Computed values

Formula & Symmetry & System & Functional & Result & measured \\
\hline
Pb4SnS4Se & #166 & under biaxial strain of -1% in the (0001) plane & PET-MAD-S 1.6 (machine-learned potential) & strain-induced change in total energy 1.182 meV per atom; mean in-plane stress σ∥ (positive = tensile) -0.700 GPa & - \\
LaRh2B2O & I4/mmm & - & r2SCAN-L & calculated bandgap 0.00 eV & - \\
Co2PtNi2 & C2/m & - & SevenNet-0 (machine-learned potential) & minimum optical phonon frequency ω_min at the Γ point (imaginary modes negative) 125.0 cm-1 & - \\
AlB2-type ScB2 & #191 & - & GGA-PBEsol & room-temperature resistivity 7.6 μΩ-cm & resistivity = 55 μΩ cm (293 K, approximate, read from a figure) \\
alpha-KrF2 & #139 & external pressure of 2 GPa & HSE06+D3 & (V − V0)/V0 -13.39 % & - \\
Mg2V2O7 & P-1 & -2% biaxial strain in the (010) plane & GGA-PBEsol & calculated bandgap 2.73 eV & - \\
Cd2ZnSe2Te & #156 & - & SCAN0 & calculated Eg (direct) 2.232 eV & - \\
InAl4P3As2 & #119 & - & LDA & minimum optical phonon frequency ω_min at the Γ point (imaginary modes negative) 54.99 cm-1 & - \\